Simulation summary

Compound & Space group & Functional & Density of states N(E) averaged over approximately EF ± 0.2 eV [states/eV per atom] & Average Fermi velocity [10⁵ m/s] \\
\hline
NbRuIrMo & Pmmm & mBEEF & 0.944 & 5.446 \\